LC-ωPBE-D3(BJ)/SMD//B3LYP-D4 run on hydrolytic cleavage of the silicon–nitrogen bond of the SiCN model compound Si(CH2SiH3)(OH)2-NHSiH3 facilitated by aqueous NH3, explicit solvation by 3 further H2O, 1 mol dm⁻³ etchant, by an associative mechanism (remark: this method missed its lab check; in ωB97M-V/SMD it lies below a neighboring minimum, so is no barrier from that side) finished: Gibbs free energy of TS3 (Si-N bond cleavage) relative to the separated reactants at 25 °C = 36.4 kJ mol⁻¹
ωB97M-V/C-PCM//B3LYP-D4 run on H3O⁺-assisted hydrolysis of SiF3–OSiH3 (a cluster mimicking SiO2) at the Si–O bond in water, explicit solvation by 2 further H2O, 1 mol dm⁻³ etchant, by an associative mechanism (remark: this method missed its lab check; in ωB97M-V/SMD it lies below a neighboring minimum, so is no barrier from that side; probably too high, as the hydronium must stay beside the bond) finished: Gibbs free energy of TS3 (Si-O bond cleavage) relative to the separated reactants at 25 °C = 69.0 kJ mol⁻¹
PBE0-D3(BJ)/SMD//B3LYP-D4 run on HF-induced Si–Si bond scission in the silicon model cluster Si(OH)3–SiH(SiH3)2 in the aqueous phase, explicit solvation by 3 further H2O, 1 mol dm⁻³ etchant, by an associative mechanism (remark: this method missed its lab check; in ωB97M-V/SMD it lies below a neighboring minimum, so is no barrier from that side) finished: Gibbs energy ΔG of transition state 3 (hydrogen transfer step) with respect to infinitely separated reactants at 25 °C = 33.2 kJ mol⁻¹
r2SCAN-D4/SMD//B3LYP-D4 run on H3PO4 attack on a Hf(OH)F2-OHf(OH)3 cluster representing HfO2 with Hf–O bond rupture in aqueous medium, 3 extra explicit H2O, [etchant] = 1 M, incoming ligand coordinates to the metal first (remark: this method missed its lab check; no saddle was found, so a constrained structure stands in for it; in ωB97M-V/SMD it lies below a neighboring minimum, so is no barrier from that side; includes the metal's uptake of water; the metal may hold too few waters; forms with a further bridge, which can be much lower, were left out) finished: Gibbs free energy of TS3 (Hf-O bond cleavage) relative to the separated reactants at 25 °C = -113.4 kJ mol⁻¹
DLPNO-CCSD(T)/CBS//B3LYP-D4 plus ωB97M-V/SMD solvation run on reaction of H3O⁺(aq) with the low-k SiOCH model cluster Si(OH)3-CH3 that hydrolyzes the Si–C bond, dissociative reaction path, 1 M etchant, 4 added explicit waters (remark: this method missed its lab check; no saddle was found, so a constrained structure stands in for it; probably too high, as the hydronium must stay beside the bond) finished: relative Gibbs energy of transition state 3 (Si-O formation and 2 H transfers, separated reactants = 0, 25 °C) = 148.6 kJ mol⁻¹
PBE0-D3(BJ)/SMD//B3LYP-D4 run on HBr attack on an In(OH)2(H2O)-AsH2 cluster representing InAs with In–As bond rupture in aqueous medium, via initial addition of the incoming ligand to the metal, 1 M etchant as a preformed complex, 3 added explicit waters (remark: this method missed its lab check; in ωB97M-V/SMD it lies below a neighboring minimum, so is no barrier from that side; includes the metal's uptake of water; the metal may hold too few waters) finished: Gibbs free energy of TS3 (In-As bond cleavage) relative to the separated reactants at 25 °C = -10.1 kJ mol⁻¹